According to DFT-PBEsol, full-Heusler TiCo$_2$Ga has a near-Fermi-level density of states (DOS, window half-width ≈ 0.4 eV) of 0.577 states/eV per atom, a spin polarization P close to the Fermi level of 39.40 % and a largest atomic spin magnetic moment of 0.577 μB.
According to N12, the (100) surface of Y4AsTe3 in I4/mmm (15.0 Å film) has a near-Fermi-level density of states (DOS, window half-width ≈ 0.2 eV) of 0.464 states/eV per atom.
According to r²SCAN+SOC, the Rh$_{\mathrm{In}}$ defect in InN (indium nitride) (1 in 18) has a substitutional energy of 3.57 eV.
At the DFT (LDA) level, W$_2$O$_3$IBr$_3$ in #8 (remark: doubtful: it includes the strain energy of another functional's geometry) shows a formation energy referenced to the C2/m phases of W$_2$O$_3$I$_4$ and W$_2$O$_3$Br$_4$ of -8.707 meV/atom.
At the DFT-PBEsol level, In substituting for Ti in Ti2Ag in I4/mmm (1 in 18) shows a near-Fermi-level density of states (DOS, window half-width ≈ 0.4 eV) of 0.788 states/eV per atom.
At the SevenNet-l3i5 (machine-learned potential) level, the Ca$_{\mathrm{Mg}}$ defect in intermetallic Mg$_2$AuIn in #123 (1 in 16) shows a substitutional energy of -0.55 eV.
At the DFT-r2SCAN level, Pd substituting for Au (next to 10 Au and 2 Cr) in CrAu8 in I4/mmm (1 in 24) shows a near-Fermi-level density of states (DOS, window half-width ≈ 0.4 eV) of 0.333 states/eV per atom, a spin polarization P close to the Fermi level of 10.05 % and a largest atomic spin magnetic moment of 3.990 μB.
According to DFT-HSE06, the (100) surface of BaInP (barium indium phosphide) in #62 (7.6 Å film) (remark: doubtful: it includes the strain energy of another functional's geometry) has a specific surface energy of 0.75 J/m².
According to mBEEF, the (110) surface of Y3Rh2Sn in P4/mmm (9.5 Å film) has a near-Fermi-level density of states (DOS, window half-width ≈ 0.2 eV) of 0.719 states/eV per atom.
According to DFT-PBEsol, the neutral V$_{\mathrm{Pd}}$ defect (4-fold site) in Ca$_2$RhPd$_3$Ge$_4$ (calcium rhodium palladium germanide) in #115 (40-atom cell, from the pure elements) has an energy of formation of 1.87 eV.
At the HSEsol level, the (010) surface of Sr$_2$Ag$_2$Ge (strontium silver germanide) in #15 (8.9 Å film) shows a near-Fermi-level density of states (DOS, window half-width ≈ 0.2 eV) of 0.359 states/eV per atom.
According to DFT-HSE06, GeS in #38 has a near-Fermi-level density of states (DOS, window half-width ≈ 0.4 eV) of 0.038 states/eV per atom.
According to HISS, the (100) surface of Na3CoO2 in P42/mnm (9.3 Å film) has a magnetic moment per atom of 0.33 μB/atom.
According to optPBE-vdW, intermetallic SrCuIn$_3$ in #107 has a near-Fermi-level density of states (DOS, window half-width ≈ 0.2 eV) of 0.389 states/eV per atom.
At the sX-LDA level, a 2D form of Hf$_3$Zr$_2$S$_4$Se$_6$ in #8 (2 layers) shows a computed E$_{gap}$ of 0.96 eV.
At the DFT-HSE06 level, KCO$_2$H in #63 shows a cell volume per atom of 14.3 Å3/atom.